Q: What does r2SCAN+rVV10 give for Rb2CaYbSb2 in #115?
A: The DOS-weighted average of E − E_VBM over occupied Sb 5s states is -9.20 eV, the occupation n_5p per Sb atom is 4.5 and the DOS-weighted average of E − E_VBM over occupied Sb 5p states is -2.28 eV.